InGaZnO₄ (amorphous, low density, 5.24 g/cm³), O atom (bonded to 2 Ga and 1 Zn at 1.83 to 1.97 Å), defect-free, quenched sample 2 by r²SCAN (remark: such values missed their lab check; a learned potential made the glass) → ¹⁷O quadrupole coupling constant (C_Q) 5.65 MHz, quadrupolar asymmetry parameter ηQ 0.19